DFT results

With r²SCAN, we obtain for orthorhombic LaBiIn2O6 [Imm2] a density of 7.963 g/cm³, a mean distance to the nearest neighbour of 2.178 Å, a lattice constant a of 5.784 Å, a lattice constant b of 8.298 Å, a lattice constant c of 5.852 Å and a mean distance from the In site to its 6 nearest neighbours of 2.160 Å.

With GGA-PBEsol, we obtain for Sr2Ni2GaGe [P4mm] a density of 5.522 g/cm³, a mean distance to the nearest neighbour of 2.634 Å, a lattice constant a of 4.245 Å, a lattice constant c of 7.259 Å and a mean distance from the Ni site to its 4 nearest neighbours of 2.402 Å.

Calculations on Ni5Ge [P2/m] with r²SCAN yield a density of 9.305 g/cm³, a mean distance to the nearest neighbour of 2.468 Å and a mean distance from Ge to its 12 nearest neighbours of 2.491 Å.

Calculations on orthorhombic Ba2As2O7 [Imma] with r²SCAN yield a density of 6.174 g/cm³, a mean distance to the nearest neighbour of 1.959 Å, a lattice constant a of 7.427 Å, a lattice constant b of 10.13 Å, a lattice constant c of 7.668 Å and a mean distance from As to its 6 nearest neighbours of 1.910 Å.

With r²SCAN, we obtain for NbWAl [Imma] a density of 10.17 g/cm³, a mean distance to the nearest neighbour of 2.733 Å, a lattice constant a of 5.161 Å, a lattice constant b of 5.174 Å, a lattice constant c of 7.429 Å and a mean distance from the W site to its 6 nearest neighbours of 2.597 Å.

With HSE06, we obtain for cubic Pb2FeNbO6 [Fm-3m] (remark: not the ground state) a density of 8.614 g/cm³ and a mean distance from Pb to its 12 nearest neighbours of 2.822 Å. As measured, PbNb0.5Fe0.5O3 (alloy, rhombohedral perovskite, R3m) has a density of 8.47 g/cm³ (ceramic, 298 K, X-ray density, X-ray diffraction).

Calculations on Al4PAsSb2 [P3m1] with r²SCAN yield a density of 3.736 g/cm³, a mean distance to the nearest neighbour of 2.504 Å, a lattice constant a of 4.142 Å, a lattice constant c of 13.68 Å and a mean distance from the Al site to its 4 nearest neighbours of 2.549 Å.

With r²SCAN+rVV10, we obtain for 3R-MoTe2 [R3m] a density of 7.527 g/cm³, a mean distance to the nearest neighbour of 2.721 Å, a lattice constant a of 3.546 Å, a lattice constant c of 21.34 Å and a shortest distance from Mo to another atom of 2.720 Å. Experiment gives MoTe2 (hexagonal, P63/mmc) a density of 7.78 g/cm³ (powder, theoretical density from lattice constants).

With r²SCAN, we obtain for GaIn4P2As3 [Imm2] a density of 5.174 g/cm³, a mean distance to the nearest neighbour of 2.549 Å, a lattice constant a of 4.186 Å, a lattice constant b of 4.196 Å, a lattice constant c of 29.81 Å and a mean distance from the In site to its 4 nearest neighbours of 2.599 Å.

With HSE06, we obtain for BaIn2Te3Se [C2] a density of 5.330 g/cm³, a mean distance to the nearest neighbour of 2.837 Å, a lattice constant a of 7.052 Å, a lattice constant b of 12.15 Å, a lattice constant c of 6.894 Å and a β of the conventional cell of 119.0 °.

Calculations on tetragonal La5YAu4Zn2 [I4mm] with r²SCAN yield a density of 9.036 g/cm³, a mean distance to the nearest neighbour of 3.183 Å, a lattice constant a of 5.291 Å, a lattice constant c of 22.34 Å, a mean distance from Y to its 8 nearest neighbours of 3.157 Å and a mean distance from La to its 8 nearest neighbours of 3.253 Å.

With rVV10, we obtain for trigonal Ge5S2Se6Te2 [P3m1] a density of 5.293 g/cm³, a mean distance to the nearest neighbour of 2.654 Å, a lattice constant a of 3.642 Å, a lattice constant c of 31.58 Å and a mean distance from the Ge site to its first shell of neighbours of 2.646 Å.

Calculations on tetragonal W5MoSi2 [P-4m2] with r²SCAN yield a density of 15.04 g/cm³, a mean distance to the nearest neighbour of 2.523 Å, a lattice constant a of 4.920 Å, a lattice constant c of 4.887 Å and a mean distance from the W site to its 14 nearest neighbours of 2.852 Å.

With r²SCAN, we obtain for Y2CoZnC [P4/mmm] a density of 5.836 g/cm³, a mean distance to the nearest neighbour of 2.331 Å, a lattice constant a of 4.982 Å, a lattice constant c of 3.601 Å and a mean distance from the Zn site to its 8 nearest neighbours of 3.074 Å.

With r²SCAN, we obtain for orthorhombic CuMo5 [Cmmm] a density of 9.900 g/cm³, a mean distance to the nearest neighbour of 2.669 Å, a lattice constant a of 4.475 Å, a lattice constant b of 9.126 Å, a lattice constant c of 4.463 Å and a mean distance from the Cu site to its 8 nearest neighbours of 2.725 Å.

With r²SCAN, we obtain for CaCd2Zn2Te5 [Imm2] a density of 5.045 g/cm³, a mean distance to the nearest neighbour of 2.762 Å, a lattice constant a of 4.523 Å, a lattice constant b of 4.535 Å, a lattice constant c of 33.18 Å and a mean distance from the Ca site to its 4 nearest neighbours of 3.031 Å.

With r²SCAN, we obtain for cubic Be4IrGa [F-43m] a density of 8.641 g/cm³, a mean distance to the nearest neighbour of 2.285 Å, a lattice constant a of 6.119 Å and a mean distance from the Ga site to its 16 nearest neighbours of 2.565 Å.

Calculations on tetragonal ZnTl2Se4 [P-42m] with r²SCAN yield a density of 6.561 g/cm³, a mean distance to the nearest neighbour of 2.533 Å, a lattice constant a of 5.926 Å, a lattice constant c of 5.693 Å and a mean distance from the Tl site to its 4 nearest neighbours of 2.681 Å.

With r²SCAN, we obtain for cubic CuAl2O4 [Fd-3m] (remark: doubtful: the cell's symmetry or starting geometry may have kept it from a lower structure) a density of 4.585 g/cm³. In experiments on it, the density is 4.6 g/cm³ (spinel, X-ray density).

Calculations on tetragonal LaEu3Fe4C4 [I4mm] with GGA-PBEsol yield a density of 7.516 g/cm³, a mean distance to the nearest neighbour of 2.232 Å, a lattice constant a of 4.814 Å, a lattice constant c of 16.52 Å and a mean distance from the Eu site to its 13 nearest neighbours of 3.092 Å.

Calculations on cubic Ca6ZrSe8 [Fm-3m] (biaxially strained by -1.5% in the (001) plane) with HSE06 yield a density of 3.994 g/cm³, a mean distance to the nearest neighbour of 2.819 Å, a shortest distance from Ca to its first shell of neighbours of 2.905 Å, a longest distance from Ca to its first shell of neighbours of 2.973 Å and a strain normal to the (001) plane of 0.612 %.

With r²SCAN, we obtain for ZrScV10 [C2/m] a density of 6.029 g/cm³, a mean distance to the nearest neighbour of 2.504 Å, a lattice constant a of 9.082 Å, a lattice constant b of 6.127 Å, a lattice constant c of 6.784 Å and a β of the conventional cell of 109.6 °.

Calculations on trigonal NbSSe [P3m1] with r²SCAN+D3(BJ) yield a density of 5.405 g/cm³, a mean distance to the nearest neighbour of 2.524 Å, a lattice constant a of 3.396 Å, a lattice constant c of 25.10 Å and a mean distance from the Nb site to its 6 nearest neighbours of 2.536 Å.

Calculations on orthorhombic Mg2CuAl [Amm2] with r²SCAN yield a density of 3.309 g/cm³, a mean distance to the nearest neighbour of 2.663 Å, a lattice constant a of 4.307 Å, a lattice constant b of 3.100 Å, a lattice constant c of 10.46 Å and a mean distance from the Mg site to its 13 nearest neighbours of 2.995 Å.